First-principles data

Within r2SCAN ΔSCF on r2SCAN+rVV10 geometries, a C atom (bonded to H, O and 2 C) of intact adsorbed AlMe2(OiPr) on bare (-111) surface of monoclinic HfO2 (surface coverage 0.76 nm⁻²) (remark: not checked against measurements) is found to have a shift in carbon 1s binding energy from that of carbon bonded to H, O and 2 C in an isolated AlMe2(OiPr) molecule of -0.06 eV, an initial-state part of the C 1s shift (relative to C bonded to H, O and 2 C in gaseous AlMe2(OiPr)) of 1.22 eV and a ΔBE_fs(C 1s) relative to C bonded to H, O and 2 C in gas-phase AlMe2(OiPr) of -1.28 eV.
Within PBEsol ΔSCF on r2SCAN+rVV10 geometries, a C atom (in C12H21O5Ti; bonded to 3 C and Ti; C-C 1.38 to 1.52 Å, C-Ti 2.65 Å; one of 2 alike) of the adsorbed product of the step O-Ti(C5Me5)(OMe)2* + O3 → O-Ti(OMe)2(C5Me5O3)* (earlier: Ti(C5Me5)(OMe)3 binds at O-H and loses OMe as MeOH) on (101) surface of α-cristobalite SiO2 with a single-silanol density of 4.9 nm⁻² (surface coverage 0.61 nm⁻²) (remark: not checked against measurements; the product may have lower forms) is found to have a core-level C 1s binding-energy shift (relative to C bonded to 3 C and Ti in gaseous Ti(C5Me5)(OMe)3) of 0.29 eV.